Simulation summary

transition-state theory on optB88-vdW//r2SCAN+rVV10 run on methylated a-SiO2 slab modeling SiOCH, bearing 2.8 Si-CH3 groups and 1.4 OH groups per nm², reaction O-H* + SiCl4 → O-SiCl3* + HCl, at a gas pressure of 10 Pa, in a 1.45 nm² simulation cell (remark: r2SCAN+rVV10 missed its lab check on sticking probabilities; one patch of a glass that a learned potential made; the slab may have a lower form) finished: Arrhenius activation energy of the reaction from the adsorbed state (250 °C) = 0.99 eV, log10 of the rate constant of the reaction from the adsorbed state in s⁻¹ (250 °C) = 1.8, log10 of the reverse rate constant in s⁻¹ (250 °C) = -2.5, log10 of the reaction probability per collision (250 °C) = -9.0